According to DFT (PBEsol), Sn substituting for Ti (next to 2 C and 4 N) in TiHfCN (Pmm2) (1 in 8) has a density of electronic states g(E) within roughly 0.4 eV on either side of the Fermi level of 0.286 states/eV per atom. According to OFR2, a neutral selenium monovacancy (site 7 of 8) in PtSe$_{8}$SnTa$_{2}$ (P3m1) (36-atom cell) has a density of electronic states g(E) within roughly 0.4 eV on either side of the Fermi level of 0.313 states/eV per atom. According to HSE06 hybrid DFT, Ti3CoAl8 (P2/m) has a density of electronic states g(E) within roughly 0.4 eV on either side of the Fermi level of 0.324 states/eV per atom. According to EV93, Al$_{2}$Sc$_{9}$Zr (P4/mmm) has a density of electronic states g(E) within roughly 0.4 eV on either side of the Fermi level of 1.320 states/eV per atom. At the optB88-vdW level, an antimony atom occupying a germanium lattice site (4-fold site) in Au$_{4}$Ba$_{2}$Ge$_{3}$Zn (P-4m2) (6.67% Sb) shows a density of electronic states g(E) within roughly 0.4 eV on either side of the Fermi level of 0.441 states/eV per atom. At the mBEEF level, Li substituting for Cu (site 2 of 2) in PtCu3 (I4/mmm) (1 in 24) shows a density of electronic states g(E) within roughly 0.4 eV on either side of the Fermi level of 0.358 states/eV per atom. According to HSE06 hybrid DFT, a carbon atom occupying a nitrogen lattice site (next to 1 Nb, 1 Ta and 4 Ti) in ordered TiTa$_{0.5}$Nb$_{0.5}$N$_{2}$ (I4/mmm) (1 in 20) has a density of electronic states g(E) within roughly 0.4 eV on either side of the Fermi level of 0.315 states/eV per atom. At the HSE06 hybrid DFT level, an arsenic atom occupying a silicon lattice site in Si$_{2}$Y (P6/mmm) (6.25% As) shows a density of electronic states g(E) within roughly 0.4 eV on either side of the Fermi level of 0.422 states/eV per atom.